First-principles data

Ti2Sn, (10-10) film, about 8 Å thick, with Ga for the outermost Sn by WC → calculated E_gap 0.00 eV
Hf7TiRu2 (P1) by r2SCAN → calculated E_gap 0.00 eV
HfIn2, film with its surfaces parallel to the (001) planes, about 13 Å thick, with Al for the outermost In by PBEsol → calculated E_gap 0.00 eV
RhCu2In(100) surface (I-4m2), 7.8 Å film by GAM → calculated E_gap 0.00 eV
ordered Rb0.5K0.5CaSb (P4mm) by HSE06 → calculated E_gap 2.11 eV
TiVO4(010) surface (P21/m), 3.7 Å film by HSE06 → calculated E_gap 2.25 eV
PtAgBi6 (R-3), (11-20) surface, 10.5 Å film by HSE06 → calculated E_gap 0.00 eV
LaRuNiGa2(100) surface (P4/nmm), 4.3 Å film by HSE06 → calculated E_gap 0.00 eV
K2PtSe2 (C2/m) by PBE0 → calculated E_gap 2.71 eV
PdNi2Al3(110) surface (P4/mmm), 6.2 Å film by PBEsol → calculated E_gap 0.00 eV
spinel MnO2(001) surface, 4.0 Å film by HSE06 (remark: not the ground state) → calculated E_gap 1.81 eV; vs experiment: bulk MnO2 (pyrolusite, P42/mnm): band gap = 0.25 eV
PtPd3Se8 (C2/m) by HSE06+D3(BJ) → calculated E_gap 0.00 eV